| Compound | Symmetry | System | Theory | Result |
|---|---|---|---|---|
| CuSn2 | Pnnm | on the lattice of AuSn2 | WC | average DOS within approximately ±0.2 eV of the Fermi level 0.492 states/eV per atom |
| WMoVCrC2 | P4mm | in the NbMoVCrC2 lattice | GGA-PBEsol | computed Eg 0.0 eV |